Computed values

[HSE06] orthorhombic LaRhSi2(001) slab (No. 63), 8.4 Å thick film: work function = 3.93 eV
[r²SCAN] Hf2TaSSe5, neutral vacancy on the hafnium sublattice (next to 2 S and 4 Se) in a sheet, simulation box of 27 atoms (remark: doubtful): work function = 5.97 eV
[r²SCAN] rhombohedral Cs3Rb2AuBi2(10-10) slab (No. 166), 9.1 Å thick film: work function = 2.00 eV
[PBEsol] zirconium diboride (ZrB2), thin film exposing the (10-11) face, ~13 Å thick: work function = 4.17 eV
[r²SCAN] tetragonal LaNb2Al4(100) slab (No. 139), 7.0 Å thick film: work function = 4.31 eV
[r²SCAN] Ti2RuNiGe2 (Pmn21), (100) surface, 11.4 Å film: work function = 4.39 eV
[HSE06] AuCu2In4 (C2/m), (100) surface, 7.1 Å film (remark: doubtful: the k-mesh, or the interpolation on it, may be too coarse): work function = 4.00 eV
[vdW-DF2] PtCuAl (P-3m1), (11-20) surface, 6.4 Å film: work function = 5.09 eV
[HSE06] tetragonal TaV5W4(110) slab (No. 123), 8.7 Å thick film: work function = 4.90 eV
[LDA] Y6ZnSe5 (C2/m), (010) surface, 12.1 Å film: work function = 3.10 eV
[r²SCAN] CuGe (P63/mmc), (11-20) surface, 11.3 Å film: work function = 4.68 eV
[HSE06] Mg2PdAu8 (C2/m), (110) surface, 11.6 Å film: work function = 4.36 eV
[LDA] hexagonal Sc3CoIn3Ge2(10-10) slab (No. 189), 6.1 Å thick film: work function = 3.99 eV
[AM05] orthorhombic SrGaSb(110) slab (No. 62), 8.3 Å thick film: work function = 3.02 eV
[r²SCAN] tetragonal SrAg2Bi2(100) slab (No. 129), 9.5 Å thick film: work function = 3.89 eV
[AM05] MoNi3 (Pmmn), (001) surface, 13.2 Å film: work function = 4.14 eV
[r²SCAN] orthorhombic UWC2(001) slab (No. 62), 11.0 Å thick film: work function = 4.87 eV
[HSE06] tetragonal Ti2RuAu(110) slab (No. 123), 6.4 Å thick film: work function = 4.37 eV
[r²SCAN] CsCl-type thorium monoselenide(110) slab, 5.1 Å thick film: work function = 2.47 eV
[HSE06] CaAu2GaAl, (100) film, about 8 Å thick, with In for the outermost Al: work function = 3.99 eV
[PBEsol] orthorhombic SrPdNiGa5(010) slab (No. 44), 10.7 Å thick film: work function = 3.98 eV
[r2SCAN+D3(BJ)-ATM+SOC] tetragonal Mg2HfZn3(101) slab (No. 123), 12.0 Å thick film: work function = 4.03 eV
[r²SCAN] tetragonal Cu8Al(100) slab (No. 139), 7.6 Å thick film: work function = 4.49 eV
[r²SCAN] tetragonal Ta2Mo(001) slab (No. 129), 9.8 Å thick film: work function = 4.20 eV